| formula | space group | case | theory | out-of-plane strain ε⊥ for the (001) orientation [%] |
|---|---|---|---|---|
| tetragonal Zn3S2Te | I-4m2 | +2.4% biaxial strain in the (001) plane | DFT-HSE06 | -2.932 |